crystal, case, theory, remark, result
Ruddlesden-Popper Sr5Ti4O13, "(001) film at +0.5% biaxial strain, space group Ccc2", HSE06 on r2SCAN+rVV10 geometries, not checked against measurements; its symmetry isn't settled, calculated energy band gap 3.35 eV
parallel-stacked bilayer GaS in the AbbA BccB configuration, "sites lettered from the bottom, anions in capitals", optB86b-vdW, not checked against measurements, calculated energy band gap 2.10 eV
"polar orthorhombic (Pca21) ZrO2 with 12.5% Ce on the cation sites, the dopants filling adjacent cation planes in turn, normal to the a axis", "stress-free, Zr28Ce4O64 cell, uniform polarization reversal through the tetragonal structure", HSE06 on r2SCAN+rVV10 geometries, -, calculated energy band gap (at the transition state) 4.01 eV
90° head-to-tail DW on (011) in o-Hf0.75Zr0.25O2 (Pca2_1), "a twin that exchanges b and c, by the operation (a,c,-b), cations ordered with one Zr in each 12-atom cell", r2SCAN+rVV10, not checked against measurements, "calculated energy band gap (of a single domain, on the supercell's k-mesh) 4.70 eV; calculated energy band gap (with the walls, on the supercell's k-mesh) 4.23 eV; valence-band edge shift with respect to the single domain 0.07 eV; CBM shift with respect to the single domain -0.40 eV; size of the potential step across the wall 0.39 eV"
rock-salt-structured MgO with Mg-site Be substitution (4 in 16 f.u.), "one quasi-random cell, (001) film at -1% biaxial strain, space group P1", DFT (LDA), not checked against measurements, calculated energy band gap 4.93 eV
"HfO2:Ce (Pca2₁, Ce on 6.25% of cation sites)", "(001) film at -3% biaxial strain, one quasi-random Hf30Ce2O64 cell, lowest unconstrained path found for polarization reversal in 32 formula units", HSE06 on r2SCAN+rVV10 geometries, -, calculated energy band gap (at the transition state) 4.10 eV
a (111) superlattice of perovskite SrTiO3 and LaAlO3, "3 and 1 cation planes in turn, stress-free, space group P1", r2SCAN+rVV10, not checked against measurements, calculated energy band gap 2.82 eV
layered hexagonal (held flat) GaN with Lu on 8.33% of the cation sites, "clamped to the wurtzite phase's (0001) plane at +1% biaxial strain, one quasi-random Ga44Lu4N48 cell", HSE06 on r2SCAN+rVV10 geometries, this method missed its lab check, calculated energy band gap (counting any defect levels) 2.94 eV
anatase TiO2, "(100) film at +2% biaxial strain, space group Imma", r2SCAN+rVV10, not checked against measurements, calculated energy band gap 2.59 eV
"Zn-W co-doped h-BN-like AlN (6.25% Zn, 2.08% W of cation sites), constrained to be planar", "stress-free, one quasi-random Al44Zn3WN48 cell", DFT-PBEsol, the same calculation in HSE06 missed its lab check, calculated energy band gap (counting any defect levels) 1.08 eV
"Hf0.5Zr0.5O2:Ti (Pca2₁, Ti on 25% of cation sites)", "stress-free, one quasi-random Hf12Zr12Ti8O64 cell, uniform polarization reversal through the tetragonal structure", HSE06 on r2SCAN+rVV10 geometries, "the tetragonal structure is no minimum here, so the path may pass by others", calculated energy band gap (at the transition state) 4.56 eV
"(Al, Nb)-codoped t-HfO2 (P42/nmc) with dopants on 6.25% and 6.25% of cation sites, respectively", "clamped to the polar phase's (001) plane at 0% biaxial strain, in its own lowest orientation, one quasi-random Hf28Al2Nb2O64 cell", DFT-PBEsol, "not checked against measurements; the tetragonal cell is distorted, and is tetragonal only on average", calculated energy band gap (counting any defect levels) 3.24 eV
tetragonal (P42/nmc) Hf0.5Zr0.5O2 with Gd on 6.25% of the cation sites and compensating vacancies on 1.56% of the O sites, "clamped to the polar phase's (001) plane at +3% biaxial strain, in its own lowest orientation, one quasi-random Hf15Zr15Gd2O63 cell", HSE06 on r2SCAN+rVV10 geometries, "not checked against measurements; the tetragonal cell is distorted, and is tetragonal only on average; 4f levels left out", calculated energy band gap (counting any defect levels) 5.50 eV
(11-20)-oriented 180° domain wall in AgI with the wurtzite structure, "the armchair inversion boundary, at -3% biaxial strain across the polar axis", r2SCAN+rVV10, not checked against measurements; small changes of the gap are unreliable, "calculated energy band gap (of a single domain, on the supercell's k-mesh) 1.72 eV; calculated energy band gap (with the walls, on the supercell's k-mesh) 1.69 eV; valence-band edge shift with respect to the single domain -0.04 eV; CBM shift with respect to the single domain -0.07 eV"
the 180° domain wall on (100) in polar orthorhombic (Pca21) HfO2, "with the tetragonal pattern kept and the polar layers in register, strained across the polar axis by 0% along a and +1.5% along b", HSE06 on r2SCAN+rVV10 geometries, not checked against measurements, "calculated energy band gap (of a single domain, on the supercell's k-mesh) 6.08 eV; calculated energy band gap (with the walls, on the supercell's k-mesh) 5.94 eV; valence-band edge shift with respect to the single domain 0.05 eV; CBM shift with respect to the single domain -0.10 eV"
polar orthorhombic (Pca21) ZrO2 with Sb on 6.25% of the cation sites and compensating vacancies on 1.56% of the O sites, "stress-free, one quasi-random Zr30Sb2O63 cell", HSE06 on r2SCAN+rVV10 geometries, not checked against measurements, calculated energy band gap (counting any defect levels) 3.25 eV